Calculated properties

Task: estimate the DFT-HSE06 result for TlMn2InBr8 (C2/m).
Answer: theoretical bandgap energy 3.03 eV

Q: What does DFT-r2SCAN give for Sr2Al3Sn (R-3m)?
A: The ωp is 4.60 eV, the Fermi velocity vF (rms) is 6.77 ×10⁵ m/s, the product of resistivity and mean free path is 17.3 ×10⁻¹⁶ Ω m², the ωp,min is 4.52 eV, the maximum Drude plasma frequency is 4.64 eV and the resistivity × MFP along the best axis is 17.0 ×10⁻¹⁶ Ω m².

Task: estimate the DFT-r2SCAN result for tetragonal Al2AgIr2CrTi2 (P-4m2, tetragonal).
Answer: μ_Ti -0.27 μ_B and μ_Cr 1.97 μ_B

Task: estimate the DFT-r2SCAN result for rhombohedral Sn2AuPd3Sb6 (R-3, rhombohedral).
Answer: rigidity modulus 19.8 GPa, Young's modulus of elasticity 55.3 GPa, negative ratio of transverse to axial strain 0.39, volumetric mass density 8.65 g/cm3, hydrostatic bulk modulus 87.7 GPa and A^U 0.46